* adsorbed aluminum cluster of 4 atoms on clean TiC(100), most stable isomer not lying flat on the surface: r2SCAN+rVV10 closest Al···Al contact within the cluster 2.57 angstrom, minimum distance to surface C atoms 1.96 angstrom, overall charge state of the cluster from Bader charge analysis 2.22 e, net Hirshfeld spin moment of the cluster 0.3 μ_B, energy to detach the cluster from the support with its shape held frozen (positive if bound) 7.09 eV
* Al_5 cluster supported on a MoTe2 monolayer, most stable isomer not lying flat on the surface: r2SCAN+rVV10 closest Al···Al contact within the cluster 2.57 angstrom, minimum distance to surface Te atoms 2.84 angstrom, overall charge state of the cluster from Bader charge analysis 0.83 e, net Hirshfeld spin moment of the cluster 0.4 μ_B, energy to detach the cluster from the support with its shape held frozen (positive if bound) 1.97 eV
* adsorbed aluminum cluster of 3 atoms on clean TaC(100), most stable isomer not lying flat on the surface: r2SCAN+rVV10 closest Al···Al contact within the cluster 2.61 angstrom, minimum distance to surface C atoms 1.98 angstrom, overall charge state of the cluster from Bader charge analysis 1.37 e, net Hirshfeld spin moment of the cluster 0.0 μ_B, energy to detach the cluster from the support with its shape held frozen (positive if bound) 5.65 eV